DFT results

When SbAsO4 (P2_1/m, no. 11) is calculated with r2SCAN, the static dielectric constant is 15.3.

When NaCaSb (P63/mmc) is calculated with r²SCAN+rVV10, the static dielectric constant is 17.8.

When cesium hexafluorotantalate(V) (Pa-3, no. 205) is calculated with r2SCAN, the static dielectric constant is 7.1.

When ordered In0.5Ga0.5Se (Pmn2_1, no. 31) is calculated with r²SCAN+rVV10, the static dielectric constant is 16.2.

We ran r2SCAN on Ca2BN2(N3) (C2/m, no. 12) and found that its static dielectric constant is 7.1.

We ran r²SCAN+rVV10 on NaAlSiO4 (P1, no. 1) and found that its static dielectric constant is 5.2. Measurements on NaAlSiO4 (nepheline, P63) find a static permittivity of 6.2 (at 50 Hz).

We ran r²SCAN+rVV10 on thallium calcium chloride (Pnma, no. 62) and found that its static dielectric constant is 12.4.

When Cu3In7Sn2S16 (Pmm2, no. 25) is calculated with r2SCAN, the static dielectric constant is 14.0.

We ran r2SCAN on Li2MgF4 (C2/m) and found that its static dielectric constant is 5.0.

We ran r2SCAN on α-sodium trioxovanadate(V) and found that its static dielectric constant is 6.6. In the lab, it shows a static permittivity of 17 (α, single crystal, along Z).

When MgZrF6 (Fm-3m) is calculated with r2SCAN, the static dielectric constant is 5.4.

We ran r²SCAN+rVV10 on α-quartz-type aluminium phosphate and found that its static dielectric constant is 4.6. Experimentally, it has a static permittivity of 4.62 (berlinite, single crystal, along c, unclamped).

When Sr2WO5 (Pna2_1, no. 33) is calculated with r2SCAN, the static dielectric constant is 41.0.

When Sr2ZrTiO6 (P2_1/c, no. 14) is calculated with r2SCAN, the static dielectric constant is 74.6.

When Cs2SiAs2 (Ibam, no. 72) is calculated with r²SCAN+rVV10, the static dielectric constant is 9.3.

When cubic BaCl2 (Fm-3m) is calculated with r²SCAN+rVV10, the static dielectric constant is 6.8. Measurements on BaCl2 (Pnma) find a static permittivity of 11.4 (298 K, at 60 MHz).